First-principles data

SnCl2 (#225)
functional: r²SCAN+rVV10
magnetic moment: 0.00 μB/atom

Mn2NaO4 (#166)
functional: r2SCAN
magnetic moment: 0.29 μB/atom

Li7LaGe2 (R-3m)
functional: r²SCAN+rVV10
magnetic moment: 0.00 μB/atom

CrNdOS (#129)
functional: r2SCAN
remark: 4f moments left out
magnetic moment: 0.00 μB/atom

K3MgNi2F9 (P4/mmm)
functional: r²SCAN+U
magnetic moment: 0.00 μB/atom

MnCoIrGe (R-3m)
functional: r2SCAN
magnetic moment: 1.25 μB/atom

Ti3O4 (#227)
functional: r2SCAN
magnetic moment: 0.00 μB/atom

LiNaSiF6 (#216)
functional: PBE
magnetic moment: 0.00 μB/atom

Be2ZnLi2Se4 (#115)
functional: r²SCANh
magnetic moment: 0.00 μB/atom

BaCaGa4O8 (Imm2)
functional: r2SCAN
magnetic moment: 0.00 μB/atom

BiAuSr (#187)
functional: r2SCAN
magnetic moment: 0.00 μB/atom

MnPO4 (#20)
functional: r²SCAN+rVV10
magnetic moment: 0.00 μB/atom